DFT results

Q: What does r²SCAN give for In5Ga2N7 [P31]?
A: The bulk elastic modulus is 153 GPa.

Q: What does r²SCAN give for Sc3As2Te [P63/mmc]?
A: The bulk elastic modulus is 84 GPa.

Task: estimate the r2SCAN+rVV10 result for SrCdHf2N4 [R-3m].
Answer: bulk elastic modulus 185 GPa

Q: What does r²SCAN give for CaLa(O2)2F [P1]?
A: The bulk elastic modulus is 80 GPa.